In2Ga3P3As2 (R3m) was studied in HSE, where its E_f equals -0.4 eV/atom.